DFT results

| compound | symmetry | system | theory | remark | γ_surf [J/m2] |
|---|---|---|---|---|---|
| ordered Hg0.5Zn0.5BeTe2 | #82 | (100) surface plane | r2SCAN+rVV10 | - | 0.63 |
| HfTaPS | #44 | (105) surface plane | DFT (r2SCAN) | - | 1.98 |
| Au8Si3 | #72 | (011) surface plane | DFT (r2SCAN) | perhaps lowered by a distortion | 0.25 |
| Cu3Ga | Pm-3m | (211) surface | DFT (r2SCAN) | - | 1.46 |
| BaSr2BiF4 | #123 | (102) surface plane | DFT (r2SCAN) | - | 0.46 |
| ScMnPt2 | P4/mmm | (211) surface | DFT (r2SCAN) | - | 1.72 |
| Ta3Re | #71 | (112) surface plane | DFT (r2SCAN) | - | 2.95 |
| Pt2OS | P-4m2 | (100) surface | DFT (r2SCAN) | - | 1.36 |
| RbIrNbO6 | #3 | (101) surface plane | DFT (r2SCAN) | may be polar | 0.72 |
| YSc2Zr2N5 | C2/m | (201) surface | DFT (r2SCAN) | - | 1.80 |
| Na2YO2 | P-3m1 | (0001) surface | r2SCAN+rVV10 | - | 0.52 |
| LiRhCuSb | #129 | (113) surface plane | DFT-PBEsol | - | 0.98 |
| Cs4HgCdSn2 | P42/m | (113) surface | r2SCAN+rVV10 | - | 0.37 |
| BaCu6Au2Te3 | #99 | (110) surface plane | DFT (r2SCAN) | - | 0.46 |
| Sn6SiO8 | #186 | (21-30) surface plane | DFT (r2SCAN) | - | 0.35 |
| spinel MgGa2O4 | - | (310) surface plane | DFT (r2SCAN) | - | 1.60 |
| TaReB | #51 | (001) surface plane | DFT (r2SCAN) | - | 3.56 |
| Sr2CdSb2 | #36 | (001) surface plane | r2SCAN+rVV10 | may be polar | 0.68 |
| Ag3Au3Ge4Si6P12 | #160 | (10-11) surface plane | DFT (r2SCAN) | may be polar | 0.99 |
| Cu2SiC2O2F6 | P-3 | (01-13) surface | r2SCAN+U+rVV10 | - | 0.16 |
| SrZn2Sb2 | #129 | (100) surface plane | r2SCAN+rVV10 | - | 0.52 |
| W2OsN | #187 | (10-10) surface plane | DFT (r2SCAN) | - | 2.58 |
| Ge2As2S7 | #7 | (100) surface plane | DFT (r2SCAN) | - | 0.01 |
| CsRbMgHg2Te4 | #46 | (100) surface plane | r2SCAN+rVV10 | - | 0.29 |
| Mg6Sn2NH | #225 | (331) surface plane | DFT (r2SCAN) | - | 0.77 |
| (C2H6)(CH4)(HCl)2(PBrF2) | #1 | (30-1) surface plane | r2SCAN+rVV10 | - | 0.07 |
| Sr2GeI2 | #12 | (111) surface plane | DFT (r2SCAN) | - | 0.27 |
| NaGaMo3O8 | #186 | (10-13) surface plane | r2SCAN+U | may be polar | 1.26 |
| Y2BiTe3 | P-4m2 | (001) surface | r2SCAN+rVV10 | - | 0.58 |
| ordered FeSe1.5S0.5 | #4 | (110) surface plane, non-spin-polarized | r2SCAN+rVV10 | may be polar | 1.32 |
| LiYAlB6 | #51 | (011) surface plane | DFT (r2SCAN) | - | 1.92 |
| V3MoN4 | #187 | (11-20) surface plane | DFT (r2SCAN) | - | 3.26 |